DFT results

According to transition-state theory on r2SCAN+rVV10, the reaction OH* + AcOH → OAc* + H2O (AcOH = acetic acid) on β-Si3N4(0001) surface with OH and NH densities of 6.0 and 6.0 nm⁻², respectively (1.50 nm² periodic slab, gas held at 10 Pa) (remark: this method missed its lab check on sticking probabilities; the slab has a lower form) has a log10 of the site-normalized net reaction rate in s⁻¹ at 150 °C, with competing channels neglected of -12.3, a log10 of the site-normalized net reaction rate in s⁻¹ at 250 °C, with competing channels neglected of -10.1, a log10 of the site-normalized net reaction rate in s⁻¹ at 350 °C, with competing channels neglected of -8.6 and a log10 of the site-normalized net reaction rate in s⁻¹ at 450 °C, with competing channels neglected of -7.5.

At the transition-state theory on rev-vdW-DF2//r2SCAN+rVV10 level, the reaction Mo(NtBu)2(NMe2)2 → Mo(NtBu)(NMe2)2* + NtBu* (Mo(NtBu)2(NMe2)2 = bis(tert-butylimido)bis(dimethylamido)molybdenum) at a full inhibitor layer of butanethiol (bound by BuSH → C4H9* + S* + ½ H2; 2.7 per nm²) on bare W(110) slab (1.48 nm² periodic slab, gas held at 10 Pa) (remark: not checked against measurements; from a constrained structure, not a true saddle; the inhibitors move aside, over an unknown barrier; the product can fall back, so it assumes a further step that takes 1 s; with estimated vibrations) shows a log10 of the site-normalized net reaction rate in s⁻¹ at 150 °C, with competing channels neglected of -34.4, a log10 of the site-normalized net reaction rate in s⁻¹ at 250 °C, with competing channels neglected of -31.6 and a log10 of the site-normalized net reaction rate in s⁻¹ at 350 °C, with competing channels neglected of -29.7.

According to transition-state theory on optB88-vdW//r2SCAN+rVV10, the reaction Hhfac → hfac* + H* (by O-H scission, opening one of the surface's Si-O bonds; Hhfac = hexafluoroacetylacetone (enol)) on amorphous SiO2 with a methylated surface, used as a model of SiOCH, having 2.8 Si-CH3 and 1.4 OH per square nanometer (1.45 nm² periodic slab, gas held at 10 Pa) (remark: r2SCAN+rVV10 missed its lab check on sticking probabilities; one patch of a glass that a learned potential made; the product can fall back, so it assumes a further step that takes 1 s; the slab may have a lower form; with estimated vibrations) has a log10 of the site-normalized net reaction rate in s⁻¹ at 150 °C, with competing channels neglected of -15.2, a log10 of the site-normalized net reaction rate in s⁻¹ at 250 °C, with competing channels neglected of -15.1, a log10 of the site-normalized net reaction rate in s⁻¹ at 350 °C, with competing channels neglected of -15.0 and a log10 of the site-normalized net reaction rate in s⁻¹ at 450 °C, with competing channels neglected of -14.9.

According to transition-state theory on rev-vdW-DF2//r2SCAN+rVV10, the reaction O-H* + AlMe2(OiPr) → O-AlMe(OiPr)* + CH4 (AlMe2(OiPr) = isopropoxodimethylaluminium) at a full inhibitor layer of acetylacetone (enol) (bound by Hacac + OH* → C5H7O2* + H2O; 3.6 per nm²), less one molecule per cell, on amorphous Al2O3 with 7.2 OH/nm² (1.11 nm² periodic slab, gas held at 10 Pa) (remark: not checked against measurements; one patch of a glass that a learned potential made; the slab has a lower form; with estimated vibrations) has a log10 of the site-normalized net reaction rate in s⁻¹ at 150 °C, with competing channels neglected of -1.6, a log10 of the site-normalized net reaction rate in s⁻¹ at 250 °C, with competing channels neglected of -1.8 and a log10 of the site-normalized net reaction rate in s⁻¹ at 350 °C, with competing channels neglected of -1.9.

According to transition-state theory on optB88-vdW//r2SCAN+rVV10, the reaction MoCl5 → MoCl4* + Cl* at a full inhibitor layer of pentanenitrile (bound by BuCN → C5H8N* + ½ H2; 2.6 per nm²) on bare Mo(110) slab (1.54 nm² periodic slab, gas held at 10 Pa) (remark: not checked against measurements; other bonds change too; the product can fall back, so it assumes a further step that takes 1 s; with estimated vibrations) has a log10 of the site-normalized net reaction rate in s⁻¹ at 250 °C, with competing channels neglected of 3.8, a log10 of the site-normalized net reaction rate in s⁻¹ at 400 °C, with competing channels neglected of 0.0 and a log10 of the site-normalized net reaction rate in s⁻¹ at 550 °C, with competing channels neglected of -2.6.

At the transition-state theory on r2SCAN+rVV10 level, the reaction HfCp(NMe2)3 → C11H22HfN3* + H* (by C-H scission; HfCp(NMe2)3 = (cyclopentadienyl)tris(dimethylamido)hafnium) at a full inhibitor layer of pyrrole (bound by pyrrole → C4H4N* + ½ H2; 4.0 per nm²), less one molecule per cell, on bare Cu(111) slab (1.48 nm² periodic slab, gas held at 10 Pa) (remark: not checked against measurements; a product has no bond to the surface, and might desorb; assumes that the H is carried off; with estimated vibrations) shows a log10 of the site-normalized net reaction rate in s⁻¹ at 150 °C, with competing channels neglected of 3.5, a log10 of the site-normalized net reaction rate in s⁻¹ at 250 °C, with competing channels neglected of 2.4 and a log10 of the site-normalized net reaction rate in s⁻¹ at 350 °C, with competing channels neglected of 1.6.

At the transition-state theory on optB88-vdW//r2SCAN+rVV10 level, the reaction Ru(EtCp)2 → Ru(EtCp)* + EtCp* (Ru(EtCp)2 = bis(ethylcyclopentadienyl)ruthenium) on amorphous TiO2 with 4.1 OH per nm² (1.46 nm² cell, gas at 10 Pa) (remark: r2SCAN+rVV10 missed its lab check on sticking probabilities; a higher saddle may lie on the way; one patch of a glass that a learned potential made; the product can fall back, so it assumes a further step that takes 1 s; the saddle covers only part of the step; the saddle may be that of another motion; with estimated vibrations) shows a log10 of the site-normalized net reaction rate in s⁻¹ at 150 °C, with competing channels neglected of -23.8, a log10 of the site-normalized net reaction rate in s⁻¹ at 250 °C, with competing channels neglected of -18.0, a log10 of the site-normalized net reaction rate in s⁻¹ at 350 °C, with competing channels neglected of -17.1 and a log10 of the site-normalized net reaction rate in s⁻¹ at 450 °C, with competing channels neglected of -16.8.

At the transition-state theory on optB88-vdW//r2SCAN+rVV10 level, the reaction O-H* + Hf(NMe2)4 → O-Hf(NMe2)3* + HNMe2 (Hf(NMe2)4 = tetrakis(dimethylamido)hafnium) at a full inhibitor layer of butanethiol (bound by BuSH + OH* → C4H9S* + H2O; 5.7 per nm²), less one molecule per cell, on w-CoO(0001) with a bridging OH density of 5.7 × 10¹⁴ cm⁻² (Co native oxide model) (1.40 nm² periodic slab, gas held at 10 Pa) (remark: not checked against measurements; from a constrained structure, not a true saddle; the final products' energy is unknown; this method nearly closes the oxide's gap; with estimated vibrations) shows a log10 of the site-normalized net reaction rate in s⁻¹ at 150 °C, with competing channels neglected of -41.2, a log10 of the site-normalized net reaction rate in s⁻¹ at 250 °C, with competing channels neglected of -34.4 and a log10 of the site-normalized net reaction rate in s⁻¹ at 350 °C, with competing channels neglected of -29.7.

According to transition-state theory on optB88-vdW//r2SCAN+rVV10, the reaction Ru(EtCp)(NC4H4) → Ru(EtCp)* + NC4H4* (Ru(EtCp)(NC4H4) = (ethylcyclopentadienyl)(pyrrolyl)ruthenium) at a full inhibitor layer of acetic acid (bound by AcOH → C2H3O2* + ½ H2; 7.6 per nm²) on bare Ru(0001) (1.57 nm² cell, gas at 10 Pa) (remark: not checked against measurements; a structure isn't fully relaxed; a surface atom is drawn up, over an unknown barrier; from a constrained structure, not a true saddle; its electronic state is in doubt; the final products' energy is unknown; the inhibitors move aside, over an unknown barrier; with estimated vibrations) has a log10 of the site-normalized net reaction rate in s⁻¹ at 150 °C, with competing channels neglected of -85.9, a log10 of the site-normalized net reaction rate in s⁻¹ at 250 °C, with competing channels neglected of -69.7 and a log10 of the site-normalized net reaction rate in s⁻¹ at 350 °C, with competing channels neglected of -58.7.

At the transition-state theory on r2SCAN+rVV10 level, the reaction [C5H7O2]* + Hf(NMe2)4 → NMe2* + [C5H7O2]Hf(NMe2)3* (Hf(NMe2)4 = tetrakis(dimethylamido)hafnium) at a full inhibitor layer of acetylacetone (enol) (bound by Hacac + OH* → C5H7O2* + H2O; 3.3 per nm²) on amorphous HfO2 with 6.7 OH per nm² (1.19 nm² cell, gas at 10 Pa) (remark: not checked against measurements; a product has no bond to the surface, and might desorb; from a constrained structure, not a true saddle; one patch of a glass that a learned potential made; with estimated vibrations) shows a log10 of the site-normalized net reaction rate in s⁻¹ at 150 °C, with competing channels neglected of -22.0, a log10 of the site-normalized net reaction rate in s⁻¹ at 250 °C, with competing channels neglected of -19.0 and a log10 of the site-normalized net reaction rate in s⁻¹ at 350 °C, with competing channels neglected of -17.5.

At the transition-state theory on r2SCAN+rVV10 level, the reaction [C6H6N]* + Ru(PhEt)(Et-chd) → [C6H6N]Ru(PhEt)* + Et-chd (Ru(PhEt)(Et-chd) = (1-ethyl-1,4-cyclohexadiene)(ethylbenzene)ruthenium) at a full inhibitor layer of aniline (bound by aniline → C6H6N* + ½ H2; 4.5 per nm²) on bare TiN(100) surface (1.78 nm² periodic slab, gas held at 10 Pa) (remark: not checked against measurements; from a constrained structure, not a true saddle; its electronic state is in doubt; the final products' energy is unknown; with estimated vibrations) shows a log10 of the site-normalized net reaction rate in s⁻¹ at 150 °C, with competing channels neglected of -69.4, a log10 of the site-normalized net reaction rate in s⁻¹ at 250 °C, with competing channels neglected of -56.4 and a log10 of the site-normalized net reaction rate in s⁻¹ at 350 °C, with competing channels neglected of -47.5.

According to transition-state theory on optB88-vdW//r2SCAN+rVV10, the reaction [C5H7O2]* + Hf(NMe2)4 → NMe2* + [C5H7O2]Hf(NMe2)3* (Hf(NMe2)4 = tetrakis(dimethylamido)hafnium) at a full inhibitor layer of acetylacetone (enol) (bound by Hacac + OH* → C5H7O2* + H2O; 3.0 per nm²) on m-ZrO2(-111) hydroxylated with 4.5 bridging OH nm⁻² (1.33 nm² periodic slab, gas held at 10 Pa) (remark: not checked against measurements; from a constrained structure, not a true saddle; the final products' energy is unknown; with estimated vibrations) has a log10 of the site-normalized net reaction rate in s⁻¹ at 150 °C, with competing channels neglected of -48.9, a log10 of the site-normalized net reaction rate in s⁻¹ at 250 °C, with competing channels neglected of -41.2 and a log10 of the site-normalized net reaction rate in s⁻¹ at 350 °C, with competing channels neglected of -35.9.